{"formula": "hafnium nitride (HfN)", "sg": "No. 225", "case": "interstitial chlorine (Cl_i), kick-out configuration with Cl on the N site, in equilibrium with 1 bar Cl2, provided no compound precipitates", "xc": "r2SCAN+rVV10 on rescaled r2SCAN geometries", "remark": "not checked against measurements; the small cell strains the interstitial, raising its energy", "log10 of the equilibrium concentration of dissolved Cl in atoms per host atom at 100 °C": -103.3, "log10 of the equilibrium concentration of dissolved Cl in atoms per host atom at 400 °C": -59.2, "log10 of the equilibrium concentration of dissolved Cl in atoms per host atom at 800 °C": -38.7}
{"formula": "vanadium (V)", "sg": "No. 229", "case": "interstitial chlorine (Cl_i), P_HCl = P_H2 = 1 bar, solid solution only, compounds not considered", "xc": "DFT (r2SCAN)", "remark": "not checked against measurements; run without spin, though r2SCAN would give the crystal moments", "log10 of the equilibrium concentration of dissolved Cl in atoms per host atom at 100 °C": -28.4, "log10 of the equilibrium concentration of dissolved Cl in atoms per host atom at 400 °C": -18.0, "log10 of the equilibrium concentration of dissolved Cl in atoms per host atom at 800 °C": -13.1}
{"formula": "dititanium nitride (Ti2N)", "sg": "No. 136", "case": "interstitial chlorine (Cl_i), kick-out configuration with Cl on the N site, in equilibrium with 1 bar Cl2, provided no compound precipitates", "xc": "r2SCAN+rVV10 on rescaled r2SCAN geometries", "remark": "not checked against measurements; the lowest interstitial has a host atom off its site, which may take a high barrier to reach; in the undisturbed crystal it would dissolve less, bind to vacancies more strongly and perhaps move faster", "log10 of the equilibrium concentration of dissolved Cl in atoms per host atom at 100 °C": -23.7, "log10 of the equilibrium concentration of dissolved Cl in atoms per host atom at 400 °C": -15.2, "log10 of the equilibrium concentration of dissolved Cl in atoms per host atom at 800 °C": -11.2}
{"formula": "niobium carbide (NbC)", "sg": "No. 225", "case": "interstitial chlorine (Cl_i), Cl_C plus the kicked-out C atom, p_HCl = p_H2 = 1 bar, competing compounds not considered", "xc": "PBEsol on rescaled r2SCAN geometries", "remark": "not checked against measurements; the defect's cell may have distorted, which slightly raises its energy; the small cell strains the interstitial, raising its energy", "log10 of the equilibrium concentration of dissolved Cl in atoms per host atom at 100 °C": -106.5, "log10 of the equilibrium concentration of dissolved Cl in atoms per host atom at 400 °C": -60.8, "log10 of the equilibrium concentration of dissolved Cl in atoms per host atom at 800 °C": -39.5}
{"formula": "palladium silicide (Pd2Si)", "sg": "No. 189", "case": "interstitial chlorine (Cl_i), at 1 bar Cl2, assuming no compound formation", "xc": "PBEsol on rescaled r2SCAN geometries", "remark": "not checked against measurements", "log10 of the equilibrium concentration of dissolved Cl in atoms per host atom at 100 °C": -39.2, "log10 of the equilibrium concentration of dissolved Cl in atoms per host atom at 400 °C": -23.8, "log10 of the equilibrium concentration of dissolved Cl in atoms per host atom at 800 °C": -16.7}